| crystal | symmetry | case | functional | result |
|---|---|---|---|---|
| SnSi2CGe2(11-20) surface | P3m1 | 3.8 Å thick | DFT-PBEsol | computed band-gap energy 0.57 eV |
| TiNbCu4 | Amm2 | - | PET-OMAD-S (machine-learned potential) | polycrystalline shear modulus in the Voigt-Reuss-Hill approximation 40.87 GPa; Hill-averaged Young's modulus 112.6 GPa; ν_VRH 0.378; longitudinal acoustic velocity (polycrystalline average) 5.008 km/s; polycrystalline transverse sound velocity 2.221 km/s; Debye temperature (elastic) 315.8 K |